First-principles data

According to GGA-PBEsol, Y3Sc2 (R-3m) has an incompressibility of 45 GPa.
At the SevenNet-0 (machine-learned potential) level, TaMn2Si (Fm-3m, no. 225) shows an incompressibility of 227 GPa.
According to PET-OMat-S (machine-learned potential), Sc4PdCu2Ga (R-3m, no. 166) has an incompressibility of 90 GPa.
At the MACE-MPA-0 (machine-learned potential) level, ScZr3S (Pm-3m, no. 221) shows an incompressibility of 98 GPa.
According to r²SCAN, infinite-layer BaCuO2 has an incompressibility of 112 GPa. In the lab, BaCuO2 (Im-3m) shows a bulk modulus of 114 GPa.
According to GGA-PBEsol, La2CuAuIn6 (Amm2, no. 38) has an incompressibility of 73 GPa.
At the GGA-PBEsol level, In4GeS3 (I4/mmm, no. 139) shows an incompressibility of 68 GPa.
According to PET-OMAD-S (machine-learned potential), TiTaSe4 (C2/m, no. 12) has an incompressibility of 50 GPa.
At the GGA-PBEsol level, Cd2SnGeAs4 (I-42m, no. 121) shows an incompressibility of 57 GPa.
According to r²SCAN, Cd2Si2PAs3 (C2) has an incompressibility of 72 GPa.
According to HSE, La2Pd3AgP4 (P-4m2, no. 115) has an incompressibility of 122 GPa.
According to GGA-PBEsol, KSnF3 (R-3, no. 148) has an incompressibility of 18 GPa.
At the MACE-MPA-0 (machine-learned potential) level, β1-Ni3Si shows an incompressibility of 210 GPa.
At the rVV10 level, YTeBr (Pmmn) shows an incompressibility of 25 GPa.
According to MACE-MPA-0 (machine-learned potential), Hf4TiC5 (I4/m, no. 87) has an incompressibility of 269 GPa.
According to EAM (force field), Au4Cu3 (I4/mmm, no. 139) (remark: doubtful: it relaxed to a cell whose proportions differ from the given one's by over 8%) has an incompressibility of 189 GPa.
At the PET-OMat-S+D3(BJ) (machine-learned potential) level, CdHg4S2Se3 (Imm2, no. 44) shows an incompressibility of 51 GPa.
At the GGA-PBEsol level, FeCo6Pd (P3m1) shows an incompressibility of 222 GPa.
According to HISS, SrInAlS4 (P4/nbm) has an incompressibility of 37 GPa.
According to GGA-PBEsol, Ag2Al2STe3 (C2, no. 5) has an incompressibility of 54 GPa.
According to MACE-MPA-0 (machine-learned potential), Mg4Rh8AlSi3 (Pm-3m, no. 221) has an incompressibility of 178 GPa.
At the EAM (force field) level, CoPt2Ni2 (R3m, no. 160) shows an incompressibility of 188 GPa.
At the r²SCAN level, RuBC (Amm2, no. 38) shows an incompressibility of 300 GPa.
At the GGA-PBEsol level, MgScMoO4 (Imma, no. 74) shows an incompressibility of 180 GPa.